Simulation summary

- RbCdCO3F [P-6m2, No. 187]: r2SCAN, static, by perturbation theory maximum co-polarised NLO coefficient d in the static limit 4.98 pm/V, static Kurtz–Perry effective NLO coefficient d_KP 3.44 pm/V
- Al2Ag2Te3S [C2, No. 5]: r2SCAN, static, by perturbation theory maximum co-polarised NLO coefficient d in the static limit 37.24 pm/V, static Kurtz–Perry effective NLO coefficient d_KP 23.59 pm/V
- GaCsH4 [P4_2/nmc, No. 137]: the static χ⁽²⁾, static, by perturbation theory maximum co-polarised NLO coefficient d in the static limit 0.00 pm/V, static Kurtz–Perry effective NLO coefficient d_KP 0.00 pm/V
- 4H-SnS2: r2SCAN, static, by perturbation theory maximum co-polarised NLO coefficient d in the static limit 11.13 pm/V, static Kurtz–Perry effective NLO coefficient d_KP 9.35 pm/V